GGA-PBEsol run on Ca2Ir4Ga3Sn (P-4m2) finished: density of states within about 0.4 eV of the Fermi level = 0.427 states/eV per atom